Computed values

When the splitting of the Sn–N bond of Sn(OH)₃-NHSn(OH)₃ (a molecular model of the oxidised surface of tin nitride) on reaction with HCl in water (explicit solvation by 3 extra waters, 1 molar etchant in preassociated form, bond from metal to entering group formed first) is calculated with ωB97M-V/SMD//B3LYP-D4 (remark: this method missed its lab check; includes the metal's uptake of water; the metal may hold too few waters; forms with a further bridge, which can be much lower, were left out), the ΔE_elec (separated reactants → INT, bond intact, new metal-bound group other than H2O) is -226.5 kJ/mol and the ΔE_elec of the product complex vs. separated reactants is -238.7 kJ/mol.